DFT results

According to PBE, GaInP2 [R-3m, no. 166] has an atomic volume of 19.2 Å³/atom.

According to PBE, SnCu2GeO4 [P-3m1, no. 164] has an atomic volume of 14.5 Å³/atom.

At the PBEsol level, CSiO4 [P-3m1, no. 164] shows an atomic volume of 13.8 Å³/atom.

According to PBEsol, Al6Ni4HfBa [P6/mmm, no. 191] has an atomic volume of 15.9 Å³/atom.

According to PBE, TiZrSn2O6 [P4mm, no. 99] (at 8 GPa) has an atomic volume of 13.1 Å³/atom.

According to PBEsol, GeSi3 [P-6m2, no. 187] (+1.5% biaxial strain in the (11-20) plane) has an atomic volume of 21.2 Å³/atom.

At the EAM (force field) level, Cu6NiPt [P4/mmm, no. 123] (+3% biaxial strain in the (001) plane) shows an atomic volume of 11.9 Å³/atom.

At the rigid-ion Morse (force field) level, GeSi2O6 [C222, no. 21] shows an atomic volume of 14.9 Å³/atom.

According to LDA, Ba2YPaO6 [Fm-3m] (at 2.5 GPa) has an atomic volume of 16.0 Å³/atom.

According to MACE-MPA-0+D3(BJ) (machine-learned potential), Al2InSc2N5 [I4/mmm, no. 139] (-2% uniaxial strain along [001]) has an atomic volume of 10.5 Å³/atom.

According to PET-OMat-S (machine-learned potential), Sn3ScSi4 [Pm-3m, no. 221] (-1.5% biaxial strain in the (001) plane) has an atomic volume of 21.7 Å³/atom.

According to LAK, HfZrSe4 [R-3m] (at 6 GPa) has an atomic volume of 21.6 Å³/atom.

At the r2SCAN+D3(BJ)-ATM level, As2Sn2O7 [Fd-3m, no. 227] shows an atomic volume of 12.1 Å³/atom.

At the PBE level, PbK2SiTe4 [C2/m, no. 12] (+0.75% biaxial strain in the (001) plane) shows an atomic volume of 34.6 Å³/atom.

At the PET-OMat-S (machine-learned potential) level, Ge6SSe2Te3 [C2/m, no. 12] (at 3 GPa) shows an atomic volume of 23.1 Å³/atom.

According to PBEsol, Pb6Se3TeS2 [P2] has an atomic volume of 28.4 Å³/atom.